DFT results

According to r2SCAN, a (010)-oriented NaTa3N5 surface (Cmcm) has a surface energy of 1.04 J/m2.
According to DD-r2SCANH with spin-orbit coupling, BaLa4Si3O13 (P6_3) has a computed band gap of 7.85 eV.
According to r2SCAN, ZnSi2PN5 (Cm) (temperature: 300, grain: 20) has a lattice thermal conductivity in its best direction at 300 K by the Boltzmann equation in r2SCAN of 64.79 W/(m K), a mean lattice thermal conductivity with one isotope of each element at 300 K by the Boltzmann equation in r2SCAN of 49.69 W/(m K), a share of the heat-carrying phonons' scattering that is by four-phonon collisions at 300 K by the Boltzmann equation in r2SCAN of 4.0 %, a free path beyond which half of the heat is carried at 300 K by the Boltzmann equation in r2SCAN of 188.7 nm, a lattice thermal conductivity along a at 300 K by the Boltzmann equation in r2SCAN of 36.00 W/(m K) and a lattice thermal conductivity along b at 300 K by the Boltzmann equation in r2SCAN of 64.79 W/(m K).
At the r2SCAN level, LiYMgMoN4 (Pc) shows a static permittivity of 12.5.
According to r2SCAN, AuGa2 (Fm-3m) has an energy of formation of -0.23 eV/atom.
At the r2SCAN+rVV10 level, CdZn2BeTe4 (P-4m2) shows a volume of 28.2 Å³/atom.
At the r2SCAN level, Ba5La3Zn3TaO15 (P6_3mc) shows a density of 6.64 g/cm³, an energy above competing phases of 11 meV/atom and a cohesive energy of 5.78 eV/atom.
In the lab, CdSiP2 (I-42d) shows a smallest direct gap of 2.65 eV (298 K) and a band gap of 2.2 eV (chalcopyrite, 0 K). According to HSE06, CdSiP2 (I-42d) has a computed least direct gap of 2.01 eV and a computed band gap with spin-orbit coupling of 2.00 eV.
According to r2SCAN, a (010)-oriented OsGaAl surface (Fdd2) has a surface energy of 2.07 J/m2.
According to G0W0 with spin-orbit coupling, MgHgSeS (R3m) has a computed band gap of 1.39 eV.
At the HSE06 level, Li5CuBi2 (P-4m2) shows a computed least direct gap of 0.73 eV.
According to r2SCAN, Sc4CON2 (P4/mmm) has a volume of 11.7 Å³/atom.
At the r2SCAN+rVV10 level, ordered GeSe0.5S0.5 (Pmc2_1) shows a density of 4.75 g/cm³ and a cohesive energy of 3.72 eV/atom.
At the r2SCAN level, Ti5Fe16Al4Si3 (Immm) (remark: the magnetic order is undecided) shows a net moment of 0.00 μB/atom.
According to r2SCAN, the (310) face of dimolybdenum boride (Mo2B) (I4/m) has a surface energy of 3.27 J/m2.
According to r2SCAN, Li2Ga3AlAs2Te4 (Cm) has a volume of 27.2 Å³/atom.